DFT results

| crystal | space group | case | method | remark | result | lab value |
|---|---|---|---|---|---|---|
| CsPb4As3 | P4/mmm | - | DFT (r2SCAN) | - | density of states within about 0.2 eV of the Fermi level 0.186 states/eV per atom | - |
| Zn2SSe | P3m1 | - | PBEsol+D3(BJ) | - | calculated smallest direct gap 1.272 eV | - |
| Hf3Ge3N8 | P-6 | - | PET-OMAD-S+D3(BJ) (machine-learned potential) | - | shear modulus (Hill average) 34.45 GPa; Young's modulus (Hill average) 95.04 GPa; elastic constant C11 163.1 GPa; elastic constant C12 121.5 GPa; elastic constant C13 84.45 GPa; elastic constant C33 287.9 GPa | - |
| Al2B4N5P | Amm2 | - | revPBE | doubtful: it includes the strain energy of another functional's geometry | formation energy -0.41 eV/atom | - |
| Fe2RuNi | P4/mmm | on the lattice of Fe2CoNi | DFT (PBE) | doubtful | spin polarisation near the Fermi level -33.95 % | - |
| 2H-tungsten(IV) telluride | P6_3/mmc | - | WC | - | calculated band gap 0.76 eV | WTe2 (1T', 6-layer polytype): band gap = 0.06 eV (quantum spin Hall monolayer on bilayer graphene/6H-SiC, ARPES) |
| NaLi3H4 | Pmmm | - | DFT (PBE) | - | hole mass (harmonic mean over directions) 0.673 m_e; shear modulus (Hill average) 31.56 GPa; Young's modulus (Hill average) 71.12 GPa; Poisson's ratio (Hill average) 0.127; longitudinal speed of sound in a polycrystal 8.460 km/s | - |
| PtSTe | Cm | - | DFT (r2SCAN) | - | density of states within about 0.2 eV of the Fermi level 0.491 states/eV per atom | - |
| KNbCl6 | F-43m | +2.4% biaxial strain in the (001) plane | DFT (LDA) | - | lowest optical phonon at the zone centre (negative if imaginary) -37.16 cm⁻¹ | - |
| SnGeO4 | I-4m2 | - | PBE+D3(BJ) | - | lowest optical phonon at the zone centre (negative if imaginary) 131.1 cm⁻¹ | - |
| Mg2SSe | Pmn21 | - | PET-OMAD-S (machine-learned potential) | - | volume 24.3 Å³/atom | - |
| TaW | Cmmm | - | DFT (PBE) | - | longest distance from Ta to its first shell of neighbours 2.819 Å | - |